Ti2NbVSi4 in Pmmm (-1.5% biaxial strain in the (010) plane) was studied in GGA-PBEsol, where its density of states within about 0.2 eV of the Fermi energy equals 0.513 states/eV per atom, its ΔE vs. the undeformed cell equals 6.997 meV/atom and its mean in-plane normal stress in the tension-positive convention equals -5.468 GPa.